[r2SCAN meta-GGA] PbB₂S₄ (I422): orientationally averaged electronic relative permittivity εr,∞ = 6.966, zero-frequency electronic refractive index (directional average) = 2.639, Δn (ne − no) = -0.078
[r2SCAN meta-GGA] SrScAgTe₃ (Cmcm) (remark: doubtful): orientationally averaged electronic relative permittivity εr,∞ = 9.425, zero-frequency electronic refractive index (directional average) = 3.070
[SG4] KCdSbI₅Br (P1): orientationally averaged electronic relative permittivity εr,∞ = 4.757, zero-frequency electronic refractive index (directional average) = 2.181
[DFT (PBEsol)] KIrTe₂ (P6₃/mmc) (remark: doubtful): orientationally averaged electronic relative permittivity εr,∞ = 13.05, zero-frequency electronic refractive index (directional average) = 3.613
[EV93] SnZnS₂ (R3m): orientationally averaged electronic relative permittivity εr,∞ = 6.549, zero-frequency electronic refractive index (directional average) = 2.559
[r2SCAN meta-GGA] Rb₂TaNbS₆ (Imm2): orientationally averaged electronic relative permittivity εr,∞ = 5.380, zero-frequency electronic refractive index (directional average) = 2.319
[r2SCAN meta-GGA] BiInO₃ (R3̄): orientationally averaged electronic relative permittivity εr,∞ = 5.661, zero-frequency electronic refractive index (directional average) = 2.379, Δn (ne − no) = -0.066
[r2SCAN+D3(BJ)] monoclinic Cu₂SiS₃: orientationally averaged electronic relative permittivity εr,∞ = 7.895, zero-frequency electronic refractive index (directional average) = 2.810
[DFT (PBEsol)] Pb2Sb2O4BrCl (Amm2): orientationally averaged electronic relative permittivity εr,∞ = 6.193, zero-frequency electronic refractive index (directional average) = 2.489
[r2SCAN meta-GGA] Au2In2Te3Se (P1) (remark: doubtful): orientationally averaged electronic relative permittivity εr,∞ = 9.900, zero-frequency electronic refractive index (directional average) = 3.146
[r2SCAN+D4] CdSe (P4₂/mnm) (remark: doubtful): orientationally averaged electronic relative permittivity εr,∞ = 6.061, zero-frequency electronic refractive index (directional average) = 2.462; vs experiment: CdSe (P63mc): electronic permittivity = 5.8 (from reflectivity near 600 cm-1, infrared reflection), refractive index = 2.6 (300 K, near band gap, long-wavelength side)
[r2SCAN meta-GGA] NaLiAu₂F₈ (C2/m): orientationally averaged electronic relative permittivity εr,∞ = 2.421, zero-frequency electronic refractive index (directional average) = 1.556
[DFT-LDA] BaHfN₂ (I4̄2d): orientationally averaged electronic relative permittivity εr,∞ = 6.463, zero-frequency electronic refractive index (directional average) = 2.542, Δn (ne − no) = -0.112
[AK13] Sr5SSe4 (I4/mmm): orientationally averaged electronic relative permittivity εr,∞ = 4.070, zero-frequency electronic refractive index (directional average) = 2.018, Δn (ne − no) = -0.001
[DFT (PBEsol)] Rb₂InBiI₆ (R3̄) (remark: doubtful): orientationally averaged electronic relative permittivity εr,∞ = 7.270, zero-frequency electronic refractive index (directional average) = 2.696
[DFT (PBEsol)] GeZrSnO₆ (Cm): orientationally averaged electronic relative permittivity εr,∞ = 4.495, zero-frequency electronic refractive index (directional average) = 2.120
[DFT (PBEsol)] CsNa₂F₃ (Immm): orientationally averaged electronic relative permittivity εr,∞ = 2.164, zero-frequency electronic refractive index (directional average) = 1.471
[DFT (PBEsol)] Na2TlBiI4Br2 (P1): orientationally averaged electronic relative permittivity εr,∞ = 4.920, zero-frequency electronic refractive index (directional average) = 2.218
[DFT (PBEsol)] Cs2RbIrH6 (Fm-3m): orientationally averaged electronic relative permittivity εr,∞ = 3.767, zero-frequency electronic refractive index (directional average) = 1.941, Δn (ne − no) = 0.000
[DFT (PBEsol)] LuInN₂ (I4₁/amd) (remark: doubtful): orientationally averaged electronic relative permittivity εr,∞ = 9.511, isotropic average of the lattice thermal conductivity tensor at room temperature = 10.92 W/m·K, 300 K lattice thermal conductivity (LTC) transverse to the c axis = 10.46 W/m·K, lattice contribution to the c-axis thermal conductivity at room temperature = 11.85 W/m·K, κl,avg (300 K, no isotope scattering) = 10.93 W/m·K, zero-frequency electronic refractive index (directional average) = 3.084
[AK13] BiGaO₃ (Cm): orientationally averaged electronic relative permittivity εr,∞ = 4.614, zero-frequency electronic refractive index (directional average) = 2.148
[r2SCAN meta-GGA] NaInH₄ (Cmcm): orientationally averaged electronic relative permittivity εr,∞ = 2.985, zero-frequency electronic refractive index (directional average) = 1.728
[DFT (PBEsol)] AgTlTe (P4/nmm) (remark: doubtful): orientationally averaged electronic relative permittivity εr,∞ = 17.65, zero-frequency electronic refractive index (directional average) = 4.201
[r2SCAN meta-GGA] PbS (P2₁/m), at 3 gigapascals (remark: doubtful): orientationally averaged electronic relative permittivity εr,∞ = 10.04, zero-frequency electronic refractive index (directional average) = 3.168; vs experiment: PbS (Fm-3m) at ambient pressure: refractive index = 4 (at 1000 nm); PbS (cubic, Fm-3m) at ambient pressure: electronic permittivity = 17